Simulation summary

| Compound | Space group | Case | Functional | Remark | Result |
|---|---|---|---|---|---|
| D019 Fe3Ga | P63/mmc | -0.8% uniaxial strain along [0001] | PET-OMat-S (machine-learned potential) | - | min. optical phonon freq. at Γ (imag. as negative) 129.6 cm-1 |
| Zr4InSnN2 | P-6m2 | - | HSE06 hybrid DFT | - | compression modulus 149 GPa |
| Cu₇Ti | Fm3̄m | on the lattice of TiIr7 | MS-B86bl | - | density of states within about 0.2 eV of the Fermi energy 0.779 states/eV per atom; spin polarisation near the Fermi level 47.95 % |
| Ca4ClF7 | Pm | - | r2SCAN+D3(BJ) | - | calculated minimum direct band gap 6.649 eV |
| Ga₄MgO₇ | C2/c | - | r2SCAN meta-GGA | without LO-TO splitting | top zone-centre optical mode 798 cm-1 |
| In₂RhPd | P4/mmm | - | GGA-PBEsol | - | stiffness matrix element C13 148.3 GPa; stiffness matrix element C33 167.1 GPa; stiffness matrix element C44 73.34 GPa; Drude ħω_p (rms average over x, y and z) 5.820 eV; ħω_p,ab 5.232 eV; unscreened plasma frequency along c 6.845 eV |
| Sn₃La₂SiSb₂ | Fmmm | - | PET-OMat-S (machine-learned potential) | - | elastic Debye temperature θ_D 213.9 K |
| SrSiSn3 | Fmm2 | on the lattice of SrAlSn3 | r2SCAN meta-GGA | doubtful | density of states within about 0.2 eV of the Fermi energy 0.377 states/eV per atom |
| InMgZr₂ | Cmmm | - | GGA-PBEsol | - | formation energy -0.19 eV per atom |
| ZnRh₂Ba₂ | R3̄m | - | HSEsol | - | mean atomic volume 32.5 A^3/atom |
| Zn₂Cd₂LaBa | P3̄m1 | - | r2SCAN meta-GGA | - | formation energy -0.35 eV per atom |
| Hf2ZrMoSe8 | C2/m | - | HSE06 hybrid DFT | not the ground state | magnetization M 0.17 μB per atom |
| SnSc₂MgO₆ | R3 | - | DFT-LDA | - | formation energy -3.19 eV per atom |
| BaNa₂S₂ | I4/mmm | - | r2SCAN0 | - | mean atomic volume 24.5 A^3/atom |
| Hg3STe2 | C2 | - | HSE06 hybrid DFT | - | mean atomic volume 32.0 A^3/atom |
| NiNbTi | I4mm | - | HSE06 hybrid DFT | - | calculated band-gap energy 0.00 eV |
| PbHfSi₂O₈ | I4̄m2 | - | r2SCAN meta-GGA | - | calculated density 7.051 g/cm^3; average distance from each atom to its closest neighbor 1.718 angstrom; lattice constant a 6.655 angstrom; lattice constant c 6.060 angstrom; mean Pb-site bond distance (CN = 8) 2.258 angstrom |
| SnZnSe | P3m1 | - | r2SCAN meta-GGA | - | calculated density 6.480 g/cm^3; average distance from each atom to its closest neighbor 2.698 angstrom; lattice constant a 3.854 angstrom; lattice constant c 5.240 angstrom; mean Zn-site bond distance (CN = 6) 2.747 angstrom |
| KTlH2F4 | I422 | - | r2SCAN meta-GGA | - | calculated minimum direct band gap 5.684 eV |
| Ca₄AsSeSCl | I4̄m2 | - | r2SCAN meta-GGA | - | mean atomic volume 25.2 A^3/atom |
| Ga₃AlP₂Bi₂ | Amm2 | - | HSE06 hybrid DFT | doubtful: it includes the strain energy of another functional's geometry | formation energy -0.18 eV per atom |
| NaKTa2S4 | P-3m1 | - | r2SCAN meta-GGA | - | lattice thermal conductivity at 300 K, averaged over x, y and z 16.55 W m⁻¹ K⁻¹; κ_lat ⊥ c at 300 K 23.09 W m⁻¹ K⁻¹; κ_L along the c axis at 300 K 3.484 W m⁻¹ K⁻¹; directionally averaged lattice thermal conductivity at 300 K without isotope scattering 16.76 W m⁻¹ K⁻¹ |
| WScLu₅O₁₂ | P1 | - | r2SCAN meta-GGA | doubtful | effective mass of electrons 3.09 m_e |
| Zn₂Sr₃Ba | P4mm | - | r2SCAN meta-GGA | without LO-TO splitting | top zone-centre optical mode 113 cm-1 |